Computed values

| Compound | Space group | System | Method | Remark | Result | experiment |
|---|---|---|---|---|---|---|
| SnSi5 | No. 36 | - | GFN1-xTB (tight binding) | - | lowest optical phonon at the zone centre (negative if imaginary) 34.07 cm⁻¹ | - |
| SnGeHf2O6 | - | 2D slab, in-plane strain: +1%, biaxial | SCAN | doubtful | electron affinity 2.7 eV | - |
| Zn2As2O7 | No. 12 | using the Zn2V2O7 cell parameters | DFT (LDA) | - | hole mass (harmonic mean over directions) 1.359 m_e | - |
| Mg5ZnO6 | No. 10 | -3.6% [001] uniaxial strain | DFT-PBE | - | lattice constant a 5.257 Å; lattice constant b 3.037 Å; lattice constant c 7.115 Å; density 4.136 g/cm³; mean distance to the nearest neighbour 2.106 Å; shortest distance from Mg to its first shell of neighbours 2.097 Å | - |
| C | - | 2D slab | HSE03 | doubtful | work function 4.3 eV | - |
| Ta5HfC6 | No. 164 | - | DFT-r2SCAN | - | density of states within about 0.4 eV of the Fermi level 0.285 states/eV per atom | - |
| Ti4Al2CN | No. 164 | at p = 10 GPa | DFT-PBE | - | density of states at the Fermi level 0.461 states/eV per atom | - |
| β-Si3N4 | No. 176 | biaxially strained by +1% in the (10-10) plane, cell otherwise fixed | DFT-PBEsol | - | mean distance to the nearest neighbour 1.751 Å; shortest distance from Si to its first shell of neighbours 1.746 Å; longest distance from Si to its first shell of neighbours 1.759 Å | - |
| NaO4I | No. 88 | +2.4% [110] uniaxial strain | CHGNet 0.3.0 (machine-learned potential) | - | lowest optical phonon at the zone centre (negative if imaginary) 82.71 cm⁻¹ | - |
| SnSb2P2I2 | R3m | - | PBE+D3(BJ) | - | volume 27 Å³ per atom | - |
| In2S3 | No. 167 | biaxially strained by +2.4% in the (0001) plane, cell otherwise fixed | DFT-PBE | - | lowest optical phonon at the zone centre (negative if imaginary) 56.52 cm⁻¹ | - |
| ordered W0.5Mo0.5Te2 | No. 187 | - | SCAN | - | mean electron effective mass 0.48 electron masses | - |
| Eu2CuHg8 | No. 123 | - | PBE+U | - | largest spin moment on one atom 6.750 μB | - |
| rokühnite (H4FeO2Cl2) | - | biaxially strained by +1.5% in the (010) plane, cell otherwise fixed | DFT-PBEsol | - | mean distance to the nearest neighbour 1.368 Å; shortest distance from Cl to its first shell of neighbours 2.167 Å; longest distance from Cl to its first shell of neighbours 2.167 Å | - |
| HgTe | No. 154 | (0001) plane strained biaxially by +1% | DFT-PBE | - | lattice constant a 4.791 Å; lattice constant c 10.36 Å; density 7.934 g/cm³; mean distance to the nearest neighbour 2.731 Å; shortest distance from Hg to its first shell of neighbours 2.731 Å; longest distance from Hg to its first shell of neighbours 2.731 Å | unstrained HgTe (F-43m): density = 8.081 g/cm³ (single crystal, 290 K) |
| ordered Sc0.5In0.5N | No. 166 | - | DFT-PBE | - | hole mass (harmonic mean over directions) 0.424 m_e | - |